DFT results

Task: estimate the DFT-r2SCAN result for cubic Pt1 Th1 (Pm-3m).
Answer: cell volume per atom 23.8 A^3/atom

Task: estimate the r²SCAN+rVV10 result for trigonal Pt2 Se6 Zr1 (P-3m1).
Answer: cell volume per atom 22.6 A^3/atom

Task: estimate the r²SCAN+rVV10 result for orthorhombic Cu2 K1 Sb4 (Fddd).
Answer: cell volume per atom 28.6 A^3/atom

Task: estimate the DFT-r2SCAN result for trigonal Ca1 N3 Ti2 (P-3m1).
Answer: formation enthalpy -1.73 eV/atom

Q: What does DFT-r2SCAN give for half-Heusler LuAuSn?
A: The formation enthalpy is -0.88 eV/atom.

Q: What does r²SCAN+rVV10 give for NbSe2I2 (P-1)?
A: The maximum eigenvalue of the hole effective-mass tensor is 3.98 m₀, the energy separation to the next band at the valence band maximum is 0.72 eV, the minimum interband spacing to the next-higher band over near-edge electron states is 0.52 eV, the closest approach in energy of the top valence band to the next lower band around the VBM is 0.58 eV and the average in-plane mh* is 2.72 m₀.

Q: What does r²SCAN+rVV10, from the Fermi surface give for Y2IrI2 (P63/mmc)?
A: The average unscreened plasma frequency is 2.37 eV.

Q: What does DFT-r2SCAN give for monoclinic Na2 S4 Si1 Zn1 (C2)?
A: The D_calc is 2.57 g/cm^3, the energy relative to competing phases is 50 meV atom⁻¹ and the cohesive energy (E_coh) is 3.60 eV/atom.

Q: What does DFT-r2SCAN give for pyrite-type osmium disulfide?
A: The ε∞ is 14.64, the lowest zone-center optical phonon frequency is 140 1/cm and the highest zone-centre vibrational frequency including the LO shift is 460 1/cm.

Q: What does DFT-r2SCAN give for trigonal H3 Rh2 (P-3m1)?
A: The calculated band-gap energy is 0.00 eV.

Task: estimate the optB86b-vdW result for InBO2 (P21).
Answer: cell volume per atom 16.2 A^3/atom

Task: estimate the r²SCAN+rVV10 result for cubic K3Bi (Fm-3m).
Answer: D_calc 3.49 g/cm^3, energy relative to competing phases -111 meV atom⁻¹ and cohesive energy (E_coh) 1.83 eV/atom
Experimentally, K3Bi (hexagonal, P63/mmc) has a density of 2.98 g/cm³ (calculated density).

Task: estimate the DFT-r2SCAN result for D019 Mg3Sn.
Answer: hyperbolic window width ΔE 0.00 eV, C* value in CIELAB colour space 2, CIE 1976 lightness (L*) 90, redness (a*) 1, b* color value (+ yellow, − blue) -1 and plasma energy (minimum over polarisation directions) 5.82 eV

Task: estimate the DD-r²SCANH with spin-orbit coupling result for trigonal Hg1 O6 Sb2 (P-31m).
Answer: calculated band-gap energy 2.95 eV

Q: What does r²SCAN+rVV10 give for orthorhombic B1 Pr2 Pt8 (Amm2) (remark: 4f moments left out)?
A: The net magnetic moment μ is 0.00 μB per atom.

Task: estimate the DFT-r2SCAN result for rhombohedral Mg3As2 (magnesium arsenide) (R-3c).
Answer: D_calc 3.28 g/cm^3 and cohesive energy (E_coh) 2.90 eV/atom
When Mg3As2 (phase not stated) is measured, the density is 3.148 g/cm³ (298 K).

Q: What does DFT-r2SCAN give for tetragonal Ag1 F4 Na1 (I4/mcm)?
A: The compression modulus is 42 GPa.

Q: What does DFT-r2SCAN give for rhombohedral Co2 Sn3 Te3 (R-3)?
A: The cell volume per atom is 24.0 A^3/atom.

Task: estimate the DFT-HSE06 result for monoclinic Ge2 O5 Rb2 (Cc).
Answer: calculated band-gap energy 4.70 eV

Task: estimate the DFT-PBEsol result for trigonal Ge1 Sn1 Sr1 (P3m1).
Answer: cell volume per atom 28.4 A^3/atom

Q: What does DFT-HSE06 give for cubic Ba1 F6 Li1 Sc1 (F-43m)?
A: The calculated band-gap energy is 9.22 eV.

Q: What does r²SCAN, of the electrons alone, at long wavelengths give for orthorhombic Hf3 La2 O9 (Pmc21)?
A: The index of refraction is 2.071 and the double refraction is 0.035.

Task: estimate the DFT-r2SCAN result for Na2PbMgO4 (P2/m).
Answer: cell volume per atom 12.1 A^3/atom

Task: estimate the r²SCAN+rVV10 with independent particles and HSE06's gap, where absorption reaches 1 per μm result for rhombohedral Al3 Hf1 N5 Zn1 (R3m).
Answer: photon energy at which the absorption coefficient reaches 1 μm⁻¹ 0.76 eV